First-principles data

Within PET-OMat-S (machine-learned potential), In4AlAs4Sb (R3m) (remark: without LO-TO splitting) is found to have a top optical phonon of 336 cm-1.

RbHgScF6 (P312) was studied in DFT-HSE06, where its density equals 4.167 g/cm³, its mean distance to the nearest neighbour equals 2.154 Å, its lattice constant a equals 5.926 Å, its lattice constant c equals 5.831 Å and its mean distance from the Sc site to its 6 nearest neighbours equals 2.027 Å.